According to SevenNet-0 (machine-learned potential), Cu substituting for Ag in YPtAg2 in I4/mmm (1 in 18) has a substitution energy of 0.2 eV.
According to PBEsol, the Pb_In defect (site 1 of 2) in SnIn3Sc12 in P4/mmm, #123 (1 out of 6) (remark: doubtful: the average over energy may be far from the value at the Fermi level itself, and can even change the other way) has a density of states within about 0.4 eV of the Fermi level of 1.491 states/eV per atom.
According to WC, the (110) surface plane of Heusler SnNi2Ti (6.4 Å slab) has a density of states within about 0.2 eV of the Fermi level of 0.975 states/eV per atom.
According to r2SCAN+rVV10, the v_Nb^{0} defect in Mn4NbZr in F-43m, #216 (supercell size: 24 atoms, reference: pure elements) has a defect formation energy of 4.1 eV.
According to SevenNet-0 (machine-learned potential), the (100) surface of YSc2Sb3 in I4/mmm (4.2 Å film) has a surface energy of 0.9 J/m2.
According to r²SCAN, a neutral Au vacancy in TaFe4Au in F-43m (24-atom cell) has a mean outward shift of the defect site's first shell of neighbours of -0.035 Å and a largest shift of a host atom of 0.050 Å.
At the MACE-MPA-0 (machine-learned potential) level, Cl substituting for Se (next to 3 Cu and 1 Ge) in orthorhombic Cu2GeSe3 in Imm2 (1 in 15) shows a substitution energy of -0.2 eV.
At the r²SCAN level, a film, in (110) orientation, of ZnAgTi4 (with a thickness of about 8 Å) (remark: doubtful: the cells may be in different spin or electronic states, so their differences needn't come from the stated change) shows a work function of 4.2 eV.